DFT results

[WC] tetragonal La1 Ni2 P2 (I4/mmm, tetragonal): ΔH_f = -1.1 eV per atom
[OFR2] ZrV3C4 (Pmmm): ΔH_f = -0.6 eV per atom
[HSE06] cubic Au7 Ni1 (Fm3̄m, cubic): ΔH_f = 0.1 eV per atom
[PBEsol] cubic Cu4 Nb1 Zn1 (F4̄3m, cubic): ΔH_f = 0.1 eV per atom